{"formula": "TaNb2Mn3", "sg": "P4/mmm", "case": "neutral Mn vacancy (next to 4 Nb and 4 Ta), 24-atom cell, from the pure elements", "xc": "AM05", "remark": "doubtful: it includes the strain energy of another functional's geometry", "defect formation enthalpy ΔH_f [eV]": 2.20}
{"formula": "hexagonal strontium nickel silicide (SrNi3Si2)", "sg": "P6_3/mmc, no. 194", "case": "neutral strontium vacancy defect, 36-atom cell, μ_i = μ_i(pure element)", "xc": "mBEEF", "remark": "doubtful: it includes the strain energy of another functional's geometry", "defect formation enthalpy ΔH_f [eV]": 3.02}
{"formula": "Y2I3", "sg": "C2/m", "case": "neutral I vacancy (site 3 of 3), 30-atom cell, I-rich", "xc": "DFT (r2SCAN)", "remark": "doubtful: it includes the strain energy of another functional's geometry", "defect formation enthalpy ΔH_f [eV]": 3.38}
{"formula": "rhombohedral intermetallic Ti4Rh3", "sg": "R-3, no. 148", "case": "neutral rhodium vacancy defect, 28-site supercell, μ_Rh at the Rh-rich limit", "xc": "SevenNet-l3i5 (machine-learned potential)", "defect formation enthalpy ΔH_f [eV]": 2.30}
{"formula": "CaLa9Y2", "sg": "P4/mmm", "case": "neutral Ca-on-La antisite (site 1 of 4), 24-atom cell, from the pure elements", "xc": "DFT (r2SCAN)", "defect formation enthalpy ΔH_f [eV]": -0.03}
{"formula": "cubic intermetallic Y2ZnIn", "sg": "Fm-3m, no. 225", "case": "neutral yttrium vacancy defect, 32-atom cell, μ_i = μ_i(pure element)", "xc": "DFT (r2SCAN)", "defect formation enthalpy ΔH_f [eV]": 2.07}
{"formula": "HBiSe2O6", "case": "neutral oxygen vacancy defect (site 4 of 6) in a sheet, 30-atom cell, μ_i = μ_i(pure element)", "xc": "hybrid DFT (HSE06)", "defect formation enthalpy ΔH_f [eV]": 2.36}
{"formula": "orthorhombic intermetallic Mg2Rh", "sg": "Cmcm, no. 63", "case": "neutral oxygen interstitial, 36-site supercell, μ_Mg at the Mg-rich limit", "xc": "MS-PBEl", "remark": "doubtful: it includes the strain energy of another functional's geometry", "defect formation enthalpy ΔH_f [eV]": -2.41}
{"formula": "trigonal hafnium zirconium palladium antimonide (Hf3Zr3PdSb2)", "sg": "P31m, no. 157", "case": "neutral antisite hafnium on the zirconium sublattice, 27-atom cell, μ_i = μ_i(pure element)", "xc": "SCAN+rVV10", "remark": "doubtful: it includes the strain energy of another functional's geometry", "defect formation enthalpy ΔH_f [eV]": 0.41}
{"formula": "monoclinic scandium indium aluminum nitride (Sc4In2AlN7)", "sg": "Cm, no. 8", "case": "neutral indium vacancy defect (site 2 of 2), 42-atom cell, μ_i = μ_i(pure element)", "xc": "optPBE-vdW", "remark": "doubtful: it includes the strain energy of another functional's geometry", "defect formation enthalpy ΔH_f [eV]": 4.06}
{"formula": "orthorhombic Cu3AsSe4", "sg": "Pmn2_1, no. 31", "case": "neutral antisite copper on the arsenic sublattice, 32-atom cell, μ_i = μ_i(pure element)", "xc": "DFT (PBEsol)", "defect formation enthalpy ΔH_f [eV]": 0.06}
{"formula": "orthorhombic rubidium palladium selenide (Rb2PdSe2)", "sg": "Immm, no. 71", "case": "neutral rubidium vacancy defect, 35-atom cell, μ_i = μ_i(pure element)", "xc": "DFT (r2SCAN)", "defect formation enthalpy ΔH_f [eV]": 2.60}
{"formula": "Co6AlGe", "sg": "P4/mmm", "case": "neutral Co vacancy (site 3 of 3), 32-atom cell, from the pure elements", "xc": "SOGGA", "remark": "doubtful: it includes the strain energy of another functional's geometry", "defect formation enthalpy ΔH_f [eV]": 0.76}
{"formula": "orthorhombic Cu2MnGeS4", "case": "neutral germanium vacancy defect, 32-atom cell, μ_i = μ_i(pure element)", "xc": "DFT (r2SCAN)", "defect formation enthalpy ΔH_f [eV]": 2.95}
{"formula": "hexagonal strontium silver silicide (SrAgSi)", "sg": "P6_3/mmc, no. 194", "case": "neutral silver vacancy defect, 24-atom cell, μ_i = μ_i(pure element)", "xc": "PET-OMat-S (machine-learned potential)", "defect formation enthalpy ΔH_f [eV]": 1.27}
{"formula": "HfTi3Ge2Si6", "sg": "C2", "case": "neutral Ge vacancy (10-fold site), 36-atom cell, from the pure elements", "xc": "DFT (PBEsol)", "defect formation enthalpy ΔH_f [eV]": 2.41}
{"formula": "tetragonal vanadium molybdenum germanide (VMo5Ge2)", "sg": "P-4m2, no. 115", "case": "neutral vanadium vacancy defect, 32-atom cell, μ_i = μ_i(pure element)", "xc": "r2SCAN+D3(BJ)", "remark": "doubtful", "defect formation enthalpy ΔH_f [eV]": 2.86}
{"formula": "tetragonal calcium ruthenium phosphide (CaRu2P2)", "sg": "I4/mmm, no. 139", "case": "neutral calcium vacancy defect, 25-atom cell, μ_i = μ_i(pure element)", "xc": "DFT (PBEsol)", "defect formation enthalpy ΔH_f [eV]": 3.29}
{"formula": "orthorhombic Zr3Ni4Sb2As2", "sg": "Fmm2, no. 42", "case": "neutral lithium interstitial, 33-atom cell, μ_i = μ_i(pure element)", "xc": "r2SCAN+rVV10", "defect formation enthalpy ΔH_f [eV]": -1.16}
{"formula": "tetragonal intermetallic Ag6Cu", "sg": "I4/mmm, no. 139", "case": "neutral antisite copper on the silver sublattice (site 2 of 3), 35-site supercell, μ_Cu at the Cu-rich limit", "xc": "PET-MAD-S 1.6 (machine-learned potential)", "defect formation enthalpy ΔH_f [eV]": 0.44}
{"formula": "monoclinic Al4NP2As", "sg": "Cm, no. 8", "case": "neutral antisite nitrogen on the arsenic sublattice, 32-atom cell, μ_i = μ_i(pure element)", "xc": "hybrid DFT (HSE06)", "remark": "doubtful: it includes the strain energy of another functional's geometry", "defect formation enthalpy ΔH_f [eV]": 0.17}
{"formula": "Fe12B5Si", "sg": "Immm", "case": "neutral Si-on-Fe antisite (14-fold site), 36-atom cell, from the pure elements", "xc": "DFT (LDA)", "remark": "doubtful: it includes the strain energy of another functional's geometry", "defect formation enthalpy ΔH_f [eV]": 0.98}
{"formula": "Ag2HgSnS3Te", "sg": "Cm", "case": "neutral Sn vacancy, 32-atom cell, from the pure elements", "xc": "hybrid DFT (HSE06)", "defect formation enthalpy ΔH_f [eV]": 2.58}
{"formula": "In5AlP6", "sg": "Pmm2", "case": "neutral P vacancy (site 3 of 4), 24-atom cell, from the pure elements", "xc": "r2SCAN+D4", "remark": "doubtful: it includes the strain energy of another functional's geometry", "defect formation enthalpy ΔH_f [eV]": 2.93}
{"formula": "VNi6In", "sg": "P4/mmm", "case": "neutral N interstitial, 32-atom cell, from the pure elements", "xc": "PET-MAD-S 1.6 (machine-learned potential)", "defect formation enthalpy ΔH_f [eV]": 0.23}
{"formula": "La5Pd5Zn2", "sg": "C2/m", "case": "neutral Zn vacancy, 36-atom cell, from the pure elements", "xc": "DFT (r2SCAN)", "defect formation enthalpy ΔH_f [eV]": 0.80}
{"formula": "tetragonal intermetallic Sc2Rh4ZnGa", "sg": "P4/mmm, no. 123", "case": "neutral antisite rhodium on the gallium sublattice, 32-atom cell, μ_i = μ_i(pure element)", "xc": "PET-OMAD-S (machine-learned potential)", "defect formation enthalpy ΔH_f [eV]": 2.72}
{"formula": "cubic intermetallic ZrNi4Cu", "sg": "F-43m, no. 216", "case": "neutral antisite copper on the zirconium sublattice, 24-atom cell, μ_i = μ_i(pure element)", "xc": "SevenNet-0 (machine-learned potential)", "defect formation enthalpy ΔH_f [eV]": 3.00}
{"formula": "WSTe", "case": "neutral S vacancy in a sheet, 36-atom cell, from the pure elements", "xc": "DFT (PBEsol)", "defect formation enthalpy ΔH_f [eV]": 3.13}
{"formula": "Be2La2O5", "sg": "C2/c", "case": "neutral H interstitial, 36-atom cell, from the pure elements", "xc": "DFT (r2SCAN)", "defect formation enthalpy ΔH_f [eV]": 2.15}
{"formula": "cubic perovskite CsMnCl3", "case": "neutral chlorine vacancy defect, 40-atom cell, μ_i = μ_i(pure element)", "xc": "DFT (PBEsol)", "defect formation enthalpy ΔH_f [eV]": 3.78}
{"formula": "cubic FeSeS", "sg": "P2_13, no. 198", "case": "neutral selenium vacancy defect, 24-atom cell, μ_i = μ_i(pure element)", "xc": "hybrid DFT (HSE06)", "remark": "doubtful: it includes the strain energy of another functional's geometry", "defect formation enthalpy ΔH_f [eV]": 2.11}